Simulation summary

Hf4InN3 [P6_3/mmc, No. 194]
functional: LDA
density: 13.36 g/cm³
energy above competing phases: -2 meV/atom
states at Fermi level: 0.23 per eV per atom